DFT results

With HSE06 hybrid DFT, we obtain for Hf_Al–La_Al in corundum (Al2O3) (charge 0, spin 1/2, about C3 symmetry, nucleus: Hf with 6 O at 2.06 to 2.11 Å, part of the defect and with the most spin) (remark: hardly checked against measurements for such a metal; the orbital term is left out, and may be large; the isotropic part lacks core polarization) a ¹⁷⁷Hf isotropic hyperfine parameter a_iso of 8.02 MHz and a ¹⁷⁷Hf dipolar HFC A_dip (A∥ = A_iso + 2A_dip) of 9.03 MHz. With HSE06 hybrid DFT, we obtain for Nb on Zr's site next to a vacancy of O in monoclinic ZrO2 (P21/c) (charge -1, spin 1, on the O site with 4 Zr at a mean 2.21 Å, about C1 symmetry, nucleus: Nb with 6 O at 2.12 to 2.27 Å, part of the defect and with the most spin) (remark: transition-metal guests' couplings missed their lab check; much of the isotropic part may be the PAW potential's error; the PAW potential put a test molecule's isotropic part far off; the orbital term is left out, and may be large) an A_iso(⁹³Nb) of -179 MHz. Calculations on the gas-phase ligand-exchange reaction ScH2Br + AlH3 → ScH3 + AlH2Br with ωB97X-D3(BJ) yield a length of the newly formed Sc–H bond in the first product of 1.82 angstrom, a BO_Mayer(Sc–H) of the new bond in product 1 of 0.96, a q_Hirshfeld(Sc) in product 1 of 0.73 e, a distance between the newly bonded Al and Br atoms in the second product of 2.25 angstrom, a second-product Mayer bond order for the newly created Al–Br bond of 1.18 and a Hirshfeld partial charge q(Al) in the second product of 0.49 e. With HSE06 on r2SCAN geometries, we obtain for an O atom (bonded to 2 Ga and 1 Zn; 1.67 Å from the defect) at interstitial H (charge +1; as a hydroxyl; nearest metals Ga at 2.4 Å, Ga at 2.5 Å, Ga at 2.6 Å, In at 2.8 Å and Zn at 2.8 Å) in amorphous oxide with a metal composition of In:Ga:Zn = 2:3:1 (remark: such values missed their lab check; a learned potential made the glass) a nuclear quadrupole coupling constant C_Q of ¹⁷O of -4.92 MHz. With HSE06 on r2SCAN geometries, we obtain for an O atom (bonded to 1 In and 1 Ga; to 2 In and 1 Ga without the defect; 1.51 Å from the defect) at interstitial H (charge +1; as a hydroxyl; nearest metals In at 2.3 Å, Ga at 2.4 Å, Ga at 2.7 Å, In at 3.0 Å and In at 3.2 Å) in a-InGaO (In:Ga = 2:1) (remark: such values missed their lab check; a learned potential made the glass) a nuclear quadrupole coupling constant C_Q of ¹⁷O of -6.12 MHz. With HSE06-D3(BJ)//r2SCAN+rVV10 with a ωB97M-V cluster correction, we obtain for the reaction SbH3(g) → SbH2* + H* (dissociative adsorption; SbH2 goes to the Sn atom and H to the Ge atom) at the two atoms of one dimer (bare Ge and bare Sn) on otherwise hydrogen-covered germanium (001)-(2×1) surface (2.56 nm² simulation cell) (remark: not checked against measurements; one fragment hasn't reached its own site; other bonds change too) an energy of the product relative to the separated reactants of -1.74 eV. With RPBE, we obtain for an intact Si–O bond near the interface between Si4O5N2 and Si(001) (1.3 Å into the Si from interface 2, total charge 0, reaction: Si-O + H2 → Si-H + H-O) (remark: one path at one site in one model; not checked against measurements) an EIS − E(site⁰) − E(H2, gas) of 1.34 eV, a transition-state energy relative to the isolated neutral site and gas-phase H2 of 2.41 eV and an EFS − E(site⁰) − E(H2, gas) of 1.42 eV. Calculations on the ligand transfer F* + SiI(CH3)3 → I* + SiF(CH3)3, which hands I to the added Al atom (originally bonded to 5 F) on α-AlF3(01-12) with one added AlF3 unit (1.92 nm² cell) with transition-state theory on r2SCAN+rVV10 (remark: this method missed its lab check on barriers; a higher saddle may lie on the way; a lower path may exist; the barrier may be largely the molecule's release from another site; the products lie above the transition state) yield a log10 of the surface reaction rate constant in s⁻¹ at 150 °C, from the adsorbed state of -7.8, a log10 of the surface reaction rate constant in s⁻¹ at 250 °C, from the adsorbed state of -3.8 and a log10 of the surface reaction rate constant in s⁻¹ at 350 °C, from the adsorbed state of -1.1. With HSE06-D3(BJ)//r2SCAN+rVV10, we obtain for the reaction H(g) + CH3* → CH4(g) (abstraction by a radical) at a surface Si atom on otherwise H-covered 4H-SiC(11-20) (a neighbouring C bears H, 1.07 nm² cell) (remark: not checked against measurements) an E_ads before reaction (negative = bound) of -0.01 eV, an energy of reaction from isolated reactants to adsorbed products, before any product desorbs of -1.05 eV and a desorption energy E_des (gaseous product) of 0.16 eV. Calculations on diffusion of B interstitials along the Σ3 (112) symmetric tilt boundary with [1-10] tilt axis in CsCl-type NiAl with r2SCAN meta-GGA (remark: not checked against measurements) yield a defect segregation energy with respect to bulk NiAl (negative = bound) of -1.83 eV. Calculations on the etch step (*Ge)2(*GeF)GeF + NH3(g) → (*Ge)2(*GeF)Ge(NH2) + HF(g) (NH3 replacing F) on (2×1)-reconstructed Ge(100) surface with each dimer atom capped by a single F (lateral cell size: 1.28 nm²) with r2SCAN+rVV10 (remark: its k-points omit Γ, so the gap may be too wide) yield a pre-reaction highest occupied energy level of the slab with respect to vacuum of -7.30 eV, a LUMO level of the slab before the etch step (E_vac = 0) of -5.94 eV, a highest occupied energy level of the slab relative to vacuum after the reaction step and removal of any gaseous product of -6.74 eV and a position of the slab's lowest empty electronic level after the step and loss of any gaseous product (vacuum level set to zero) of -5.39 eV. Calculations on the O atom (of those within 4 Å) whose 1s level changes most at an O vacancy (charge 0) in amorphous oxide with a metal composition of In:Ga:Zn = 2:1:3 with r2SCAN with a full core hole (remark: such values missed their lab check; a learned potential made the glass; some sites may ionize in a larger cell; some sites include a lasting rearrangement of the glass) yield a 1σ(ΔE_centroid) for O K-edge absorption over 27 sites of 0.16 eV, an O K-edge absorption centroid shift relative to the same atom without the defect, averaged over the 3 sites coordinated by 2 In and 1 Ga of -0.21 eV, an O K-edge absorption centroid shift relative to the same atom without the defect, averaged over the 4 sites coordinated by 2 In and 2 Zn of 0.07 eV and a site-matched ΔEc of the O K edge relative to the pristine host, averaged over 5 sites bonded to 1 In, 1 Ga and 2 Zn of -0.16 eV. Calculations on HfSSe over HfS2 (Se, Hf and S planes from the bottom up) under AbC AbC-to-AbC BcA sliding (sites labeled bottom to top, uppercase for anions and lowercase for cations, strained to the same lattice parameter) with rev-vdW-DF2 (remark: not checked against measurements; sensitive to the choice of valence shells) yield an Eb in AbC AbC stacking of 19.50 meV/Å^2, an energy barrier for sliding out of AbC AbC stacking of 30.31 meV per unit cell, an area-normalized sliding barrier from AbC AbC stacking of 2.634 meV/Å^2, an interlayer sliding barrier out of the AbC BcA stacking of 3.20 meV per unit cell and an ideal interlayer shear strength for sliding from AbC AbC stacking of 497 MPa. Calculations on SiMe4 adsorbed on bare bixbyite In2O3(111) (molecularly adsorbed at 0.56 per nm²) with r2SCAN+rVV10 (remark: not checked against measurements) yield an energy of adsorption, negative when adsorption is favorable of -0.73 eV. With rev-vdW-DF2, we obtain for the band of the O-H stretch of OH bonded to Hf (the 2nd highest in wavenumber of 3 such; one mode per cell) at the reacting site before the step Hf-O-H* + GaMe3 → Hf-O-GaMe2* + CH4 (earlier: HfCl4 binds at O-H and loses Cl as HCl, then H2O replaces the grafted group's Cl with OH, releasing HCl (three times)) on α-cristobalite SiO2(101) surface with 4.9 single silanol groups per nm² (slab model with a cell area of 1.6 nm²) (remark: such values missed their lab check in r2SCAN+rVV10) a harmonic wavenumber of 3728 cm⁻¹. Calculations on the transition state of the gas-phase protolysis Pt(CH3)(cod)(OH) + H2O → Pt(cod)(OH)2 + CH4 (singlet path; cod: 1,5-cyclooctadiene) with ωB97X-D3(BJ) yield a Pt···C separation in the bond undergoing cleavage of 2.44 angstrom, a Mayer bond index of the breaking Pt···C bond of 0.45, a H···O separation in the bond undergoing cleavage of 1.25 angstrom, a Mayer bond index of the breaking H···O bond of 0.45, a forming Pt–O bond length of 2.26 angstrom and a Pt–O Mayer bond order (forming bond) of 0.37.